ZrPdSn in F-43m
functional: HSE06
minimum optical phonon frequency ω_min at the Γ point (imaginary modes negative): 177.6 cm-1

cubic Ga4P3Bi in P-43m
functional: PBEsol
minimum optical phonon frequency ω_min at the Γ point (imaginary modes negative): 60.83 cm-1
average κ_L at room temperature: 15.29 W m-1 K-1
isotopically pure lattice thermal conductivity κ_pure at room temperature, averaged over x, y and z: 15.60 W m-1 K-1

Pb3GeSn2 in P3m1
functional: optB88-vdW
minimum optical phonon frequency ω_min at the Γ point (imaginary modes negative): 20.71 cm-1

monoclinic YInSc2Al2N6 in Cm
functional: r2SCAN
minimum optical phonon frequency ω_min at the Γ point (imaginary modes negative): 136.0 cm-1
mean high-frequency relative permittivity: 7.522
isotropically averaged refractive index n(λ → ∞): 2.743

monoclinic V4Ni in C2/m
functional: MACE-MPA-0 (machine-learned potential)
minimum optical phonon frequency ω_min at the Γ point (imaginary modes negative): 100.3 cm-1

orthorhombic Sr2MnO3 in Immm, uniaxial [010] strain of -0.5%
functional: PBEsol
minimum optical phonon frequency ω_min at the Γ point (imaginary modes negative): 126.8 cm-1

monoclinic HgSbP in Cm, uniaxial [010] strain of -0.8%
functional: r2SCAN+D3(BJ)
minimum optical phonon frequency ω_min at the Γ point (imaginary modes negative): 25.18 cm-1

monoclinic CsI2 in C2/m, +6.75% shear, axes [010] and [100]
functional: HSE06
minimum optical phonon frequency ω_min at the Γ point (imaginary modes negative): 10.40 cm-1

rhombohedral LaNiZnGa in R3m
functional: PBEsol
minimum optical phonon frequency ω_min at the Γ point (imaginary modes negative): 93.82 cm-1
ab-plane electron-phonon resistivity at room temperature: 60.59 micro-ohm cm
e-ph resistivity at room temperature (I ∥ c): 161.8 micro-ohm cm
e-ph coupling constant: 1.271
electronic MFP λ_e (T = 300 K): 2.433 nm

orthorhombic Sc2SnP in Cmcm, same cell size and shape as Sc2GaP
functional: PET-OMat-S (machine-learned potential)
minimum optical phonon frequency ω_min at the Γ point (imaginary modes negative): 64.28 cm-1

monoclinic PNO in Cc
functional: PBEsol
minimum optical phonon frequency ω_min at the Γ point (imaginary modes negative): 210.3 cm-1

TiAl2Si in I4/mmm
functional: SevenNet-l3i5 (machine-learned potential)
minimum optical phonon frequency ω_min at the Γ point (imaginary modes negative): 125.2 cm-1